Compound	Space group	Case	Functional	Result
Mo6PtAl	Pm-3	+0.75% uniaxial strain along [111]	EAM (force field)	strain energy 0.667 meV/atom; uniaxial stress σ (positive in tension) 1.788 GPa
Li2ScAsS4	C2/m	-	MS2	direction-averaged hole mass mh (harmonic mean) 0.715 m₀